Computed values

Formula, Space group, Theory, Result
Al5GaBe2Si2N10(100), P21, r2SCAN, surface energy 2.1 J/m^2
tin(IV) pyrophosphate(01-12), R-3, r2SCAN, surface energy 0.7 J/m^2
Zn2AuSbO6, Pmna, r²SCAN+rVV10, D_calc 7.42 g cm⁻³; E_compound − E_competing phases 71 meV per atom; cohesion energy 3.95 eV atom⁻¹
Ba2AsO4F, P21/c, r2SCAN, magnetic moment 0.0 Bohr magnetons per atom